Simulation summary

formula & symmetry & system & method & result \\
\hline
PtNiGeSi & Pmn21, orthorhombic & (100) plane strained biaxially by +2.25% & MACE-MPA-0 (machine-learned potential) & energy relative to the unstrained structure 5.990 meV atom⁻¹; half-trace of the in-plane stress tensor (compression negative) 2.962 GPa \\
TaMo2C3 & P-6m2, hexagonal & +1.6% [0001] uniaxial strain & PET-OMat-S (machine-learned potential) & energy relative to the unstrained structure 5.390 meV atom⁻¹; uniaxial tensile stress (negative in compression) 9.860 GPa \\
InGaN2 & R3m, rhombohedral & (0001) plane strained biaxially by +0.75% & GGA-PBEsol & energy relative to the unstrained structure 1.348 meV atom⁻¹; half-trace of the in-plane stress tensor (compression negative) 2.280 GPa \\
InAl3Sb4 & Pmm2 & -0.75% biaxial strain in the (100) plane & MACE-MPA-0 (machine-learned potential) & energy relative to the unstrained structure 1.020 meV atom⁻¹; half-trace of the in-plane stress tensor (compression negative) -0.700 GPa \\